double perovskite UMnSr₂O₆ (at 300 K) was studied in r²SCAN+U, where its 50% quantile of the κL-weighted phonon frequency distribution for a 100 nm grain size equals 60 1/cm and its 90% quantile of the κL-weighted phonon frequency distribution for a 100 nm grain size equals 449 1/cm.